* Ru(10-10) with 4.4 F per nm² on its terrace, etch step *RuO + *F → RuOF(g) (the Ru is an adatom, and takes F from the terrace), 0.92 nm² cell: r2SCAN+rVV10 (remark: not checked against measurements; its electronic state is in doubt; r2SCAN+rVV10's magnetism here may be an artefact; the saddle may be that of another motion) activation energy barrier 0.15 eV, ETS − E_products(ads) 0.18 eV
* wurtzite aluminium nitride, Be–Zr defect pair (Be_Al–Zr_Al), charge +1, spin 1/2, about C1 symmetry, nucleus: Al with 4 N at 1.87 to 1.90 Å, 1.89 Å from the atom with the most spin, the higher in isotropic coupling's size of 2 such: HSE06 hybrid DFT (remark: the isotropic part lacks core polarization) smallest-magnitude principal value of the ²⁷Al hyperfine tensor -25.7 MHz, intermediate-magnitude principal value of the ²⁷Al hyperfine tensor -28.5 MHz, largest-magnitude principal component of A(²⁷Al) -29.3 MHz
* amorphous phase of In-Ga-Zn-O with 5:1:6 cation stoichiometry, O atom (bonded to 1 In, 1 Ga and 2 Zn; 2.96 Å from the defect) at interstitial H (charge -1; as H on metal; nearest metals In at 1.8 Å, Ga at 2.2 Å, Zn at 2.6 Å, Zn at 2.7 Å and Ga at 2.9 Å): r2SCAN meta-GGA (remark: not checked against measurements; a learned potential made the glass; usually not the lowest form at this charge; without the cell's charged background, about 0.2 eV higher per unit of positive charge; with the core hole its sign may differ) ΔEB(O 1s, initial state) with respect to the pristine-film O average 0.92 eV, initial-state O 1s core-level shift (CLS) from the same atom's binding energy in the pristine structure 0.03 eV
* Cl_O defect in a-Ga-Zn-O (Ga/Zn = 1/1), at an O position whose bonds measured 1.84 and 1.86 Å to Ga and 1.94 Å to Zn before the defect was introduced: HSE06 hybrid DFT (remark: a learned potential made the glass; not checked against measurements; one site in one model; includes a lasting rearrangement of the glass) Fermi level, counted upwards from the conduction band minimum, at which the ion takes two electrons and parts into a neutral O vacancy and a distant ion (charge +1) 0.09 eV
* cassiterite (tin(IV) oxide), Cd incorporated on the Sn sublattice, overall spin moment 3 μB when the defect charge is +1, 2 μB when it is 0, metastable arrangement when it is 0: DD-r2SCAN (remark: such values missed their lab check) PL FWHM (0 K, electron capture, initial charge +1) 0.49 eV
* SnO2:V (P42/mnm, 4.17% of the Sn sublattice, [V] = 1.1×10²¹ cm⁻³), without spin-orbit coupling, periodic arrangement of neutral dopant atoms, undoped bulk r2SCAN cell dimensions: r2SCAN meta-GGA (remark: not checked against measurements) calculated mean energy of the majority-spin in-gap impurity band above the valence band maximum 0.86 eV, calculated minimum energy E_min of the impurity-derived majority-spin gap states (vs. VBM) 0.85 eV, calculated top of the majority-spin in-gap impurity band relative to the VBM 0.86 eV, in-gap impurity band filling (majority spin) 100 %, V site-projected character of the majority-spin impurity band (IB) within the bandgap 82 %, projection of the spin-up (majority) in-gap impurity band onto the atoms adjacent to V 6 %
* rutile titanium(IV) oxide in P42/mnm, Pt incorporated on the Ti sublattice, charge +1, spin 1/2, about C1 symmetry, nucleus: Ti with 6 O at 1.82 to 2.12 Å, 2.12 Å from the atom with the most spin: HSE06 hybrid DFT (remark: not checked against measurements) quadrupole coupling constant eQV_zz/h for titanium-47 -22.9 MHz, EFG asymmetry parameter η 0.39
* AlAs in F-43m, in biaxial tension in (110), equal strains in the plane, free along its normal: HSE06 on r2SCAN geometries (remark: on a coarse k-mesh that may miss the band edges) Eg at the highest stress reached with r2SCAN 0.18 eV
* cubic IrAl in Pm-3m, vacancy-mediated migration of Ge, occupying the Ir lattice site, associated with a missing Ir atom: r2SCAN meta-GGA q_Bader(Ge) at the transition state -0.97 e, magnetic moment of Ge at the transition state 0 Bohr magnetons, relaxation volume ΔV_rel at the transition state 6.8 Å^3, shortest Ge-Al interatomic distance at the saddle point 2.35 Å, shortest Ge-Ir interatomic distance at the saddle point 2.64 Å
* SiO2(101) (α-cristobalite, 4.9 single silanols/nm²), reaction Mg-O-H* + SiH3(NiPr2) → Mg-O-SiH3* + HNiPr2 (next cycle's ligand exchange; following O-H* + MgCp2 → O-Mg(C5H5)* + CpH and then O-Mg(C5H5)* + H2O → O-Mg(OH)* + CpH; the grafted Mg is bonded to two O and one OH of the surface), lateral cell size 1.63 nm²: RPBE//r2SCAN+rVV10 (remark: not checked against measurements; the reference surface relaxed to a lower form; the starting fragment isn't quite the equation's; the surface rearranged as it relaxed) overall reaction energy ΔE (isolated reactants → isolated products) -0.59 eV
* TiN (100) surface, bare before adsorption, with 2.8 × 10¹⁴ S atoms/cm² adsorbed, A = 0.71 nm² per surface cell: rev-vdW-DF2//r2SCAN+rVV10 (remark: a rebuilt layer, which a real surface needn't reach) work function Φ 5.88 eV, Φ(modified) − Φ(unmodified) 2.69 eV
* amorphous phase of In-Ga-Zn-O with 3:2:1 cation stoichiometry, interstitial H (charge 0; as H on metal; nearest metals Ga at 1.9 Å, In at 2.4 Å, In at 2.5 Å, In at 2.6 Å and Ga at 2.9 Å): HSE06 hybrid DFT (remark: not checked against measurements; a learned potential made the glass) energy of this form relative to the mean of the charge states either side, positive when it is never stable, counting only the hydride at -1 2.31 eV
* amorphous Al2O3 on the (-201) surface of β-Ga2O3, O atom (bonded to 3 Al at 1.74 to 1.90 Å; 2.6 Å from the defect's centre; 4.7 Å into the amorphous Al2O3 from the other interface) at an O vacancy (charge +2; 5.4 Å into the amorphous Al2O3 from the interface) in a stack: r2SCAN ΔSCF on HSE06 geometries (remark: atoms' shifts narrowly missed their lab check; one small model of the interface; the glass has partly ordered; includes a wider rearrangement of the stack; atoms move off their sites) XPS binding-energy shift of O 1s from the same atom's defect-free value 0.68 eV
* Si(100)-(2×1):F with F–Si–Si–F dimers, Al atom (bonded to 3 Cl, and to F of the surface) of intact adsorbed AlCl3, adsorbate coverage of 0.85 per nm²: r2SCAN ΔSCF on r2SCAN+rVV10 geometries (remark: not checked against measurements; at best metastable, as a reacted form is lower) aluminum 2p3/2 core-electron binding energy shift (ΔCEBE) from Al bonded to 3 Cl in gaseous AlCl3 -1.24 eV, Al 2p3/2 binding-energy shift excluding final-state relaxation, relative to Al coordinated to 3 Cl in gaseous AlCl3 0.23 eV, Al 2p3/2 final-state shift (screening part only) vs. Al bonded to 3 Cl in AlCl3(g) -1.47 eV
* initially adsorbate-free W(110) slab with Cl added at an areal density of 10.6 nm⁻², recoil ejection of WCl from the surface, single 10.86 eV recoil event, entire WCl fragment knocked perpendicularly away from the surface, initially held by 10 W–W bonds with its W atom 2.38 Å lower than the highest atom, lateral cell area 0.85 nm², 0 K: r2SCAN molecular dynamics net potential-energy increase ΔEp after 181.91 fs 8.15 eV, net potential-energy increase ΔEp after 217.63 fs 8.12 eV, net potential-energy increase ΔEp after 257.82 fs 8.28 eV, net potential-energy increase ΔEp after 311.41 fs 9.37 eV
* a-In-Ga-O (cation ratio In:Ga = 3:1), O atom (bonded to 1 In and 2 Ga at 1.84 to 2.12 Å), defect-free quenched configuration #6: r2SCAN meta-GGA (remark: such values missed their lab check; a learned potential made the glass) ¹⁷O quadrupolar coupling constant C_Q 4.51 MHz, EFG asymmetry parameter η 0.59
* HF-assisted peracetic acid oxidation of the Si–H bond in Si(SiH3)2(OH)-H in water (Si cluster model), stepwise oxidation by 1 molar preassociated etchant with 3 added explicit waters: LC-ωPBE-D3(BJ)/SMD//B3LYP-D4 (remark: this method missed its lab check; the change with temperature is unreliable) common logarithm of the transition-state theory (TST) rate per bond per second with 1 molar pre-associated etchant at 80 °C -6.8
* amorphous In-Zn oxide (In:Zn = 1:2), O atom (neighbours Zn at 1.97 Å (which has 4 O), Zn at 1.98 Å (4 O), In at 2.10 Å (6 O), In at 2.27 Å (6 O)), defect-free, quenched sample 5, 1 eV broadening, energy scale calibrated to ZnO's measured peak: r2SCAN with a full core hole (remark: not checked against measurements; a learned potential made the glass) cross section at the 1st of 4 maxima in the O K-edge NEXAFS spectrum 0.99 Mb, O K-edge XAS peak cross-section (peak 2 of 4) 0.90 Mb, O K-edge absorption cross section at the 3rd of 4 peaks 0.90 Mb, maximum cross-section of the 4th of 4 peaks in the O K-edge absorption spectrum 0.39 Mb
* diamond(111) with a full monolayer of F on the top C atoms, one each, etch step (*C)3CF + F(g) → (*C)2CF2 + *C• (F• breaking the C-C back bond), A = 0.88 nm² per surface cell: transition-state theory on RPBE//r2SCAN+rVV10 (remark: r2SCAN+rVV10 missed its lab check on barriers; semilocal DFT tends to lower or remove radicals' barriers) log10 of the reaction rate per free site (s⁻¹) from the gas at 1 Torr and 25 °C -96.3, log10 of the reaction rate per free site (s⁻¹) from the gas at 1 Torr and 250 °C -53.3, log10 of the reaction rate per free site (s⁻¹) from the gas at 1 Torr and 600 °C -30.3
* theta-aluminium oxide, Hf–H defect pair (Hf_Al–H_i), charge +1, spin 1/2, on the Al site with 6 O at a mean 1.93 Å, about Cs symmetry, nucleus: O with 1 H at 1.09 Å and 3 Al at 1.83 to 2.01 Å, 1.09 Å from the atom with the most spin: HSE06 hybrid DFT (remark: this charge is never the stable one) a_iso(¹⁷O) -166 MHz, uniaxial hyperfine constant b of the oxygen-17 nucleus (A∥ = a + 2b) -20.7 MHz, ¹⁷O CQ -3.71 MHz, EFG asymmetry parameter η 0.49, ∫(ρ↑ − ρ↓) dV over the atom's Voronoi cell 0.127 electrons, spin-up minus spin-down s occupation in the atom's PAW sphere 0.018 electrons
* cubic Cu (copper) in Fm-3m, Al_Cu–W_Cu defect pair, 2.66 Å pair in a 108-site cell, parent sites 2.53 Å apart, 4 host atoms common to both first shells: r2SCAN meta-GGA change in relaxation volume upon pair formation 0.4 Å^3, maximum host-atom displacement 0.07 Å, q_Bader(Al) 1.78 e, nearest Al–Cu separation 2.48 Å, displacement of Al from the ideal lattice site 0.08 Å, q_Bader(W) 0.21 e
* hexagonal NbSi2 (niobium disilicide) in P6222, vacancy-mediated migration of Li, occupying the Si lattice site, associated with a missing Si atom: PBEsol on r2SCAN geometries (remark: the same calculation in r2SCAN missed its lab check) Q at fixed vacancy concentration 0.76 eV
* hexagonal Co (cobalt metal) in P63/mmc, brittle cleavage on a (0001) plane containing an interstitial fluorine layer, F at the cleaved surface after relaxation, F areal density 4.78 nm⁻², i.e. 1 per 4 in-plane primitive cells, uncharged cell, interlayer spacing 1.98 Å at the cut: DFT (PBEsol) WF (of the face with F) 5.5 eV
* Si0.5Ge0.5(100)-(2×1):Cl with one Cl per dimer atom, O atom (in O3Ru; bonded to Ru, and to 2 Si of the surface) of reacted RuO4 (split into O2Ru (on Ge and Si), O (on Ge and Si) and O (on Si)), adsorbate coverage of 0.82 per nm²: HSE06 ΔSCF on r2SCAN+rVV10 geometries (remark: not checked against measurements; one random arrangement of the alloy; other products may be lower) O 1s binding energy minus that of O bonded to Ru in gaseous RuO4 -1.44 eV